DFT results

α-cristobalite SiO2(101) with 4.9 single silanols per nm², etch step (*NH)(*O)2SiF + HF(g) + NH3(g) → (*NH)(*O)SiF2 + *OH + NH3(g) (HF breaking the Si-O back bond, with NH3 as the proton's relay; NH in place of one of the site's O neighbours), 1.63 nm² cell by r2SCAN+rVV10 (remark: a proton is already shared or passed in the adsorbed state; the saddle may be that of another motion) => zero-point correction to the activation barrier (from the adsorbed state) -0.03 eV
H/Si(100)-(2×1) with H-Si-Si-H dimers, etch step Br2(g) → Br (held as an anion, near the surface but with no covalent bond to it) + Br (on a further Si and a further Si), with the surface's Si-Si parted (the first reaction of Br2 near the Si-Si back bond of (*Si)2(*SiH)SiBr), 1.18 nm² cell by r2SCAN+rVV10 => zero-point correction to the activation barrier (from the adsorbed state) 0.01 eV, zero-point correction to the transition-state energy (relative to the separated reactants) 0.02 eV, zero-point correction to the adsorption energy before reaction 0.01 eV, zero-point correction to the reaction energy (from the separated reactants to the product) 0.02 eV
bare β-Si3N4(0001), reaction SiH3* → SiH2* + H* (further dissociation; following SiH3(NiPr2) → SiH3* + NiPr2*; the grafted Si is bonded to one N of the surface), 1.50 nm² cell by r2SCAN+rVV10 => zero-point correction to the activation barrier 0.00 eV, zero-point correction to the reaction energy 0.03 eV
H-terminated Ge(111) (one H per surface Ge atom), etch step (*Ge)GeH2F + HF(g) + H2O(g) → *GeH + GeH2F2(g) + H2O(g) (HF breaking the last Ge-Ge back bond, with H2O as the proton's relay), 1.25 nm² cell by r2SCAN+rVV10 (remark: the saddle covers only part of the step) => zero-point correction to the activation barrier (from the adsorbed state) 0.02 eV, zero-point correction to the transition-state energy (relative to the separated reactants) 0.17 eV
otherwise H-covered Si(110), reaction I* + H* → HI(g) (recombinative desorption) at two bonded surface atoms (Si-I and Ge-H), 1.25 nm² cell by r2SCAN+rVV10 (remark: the saddle may be that of another motion) => zero-point correction to the activation barrier -0.08 eV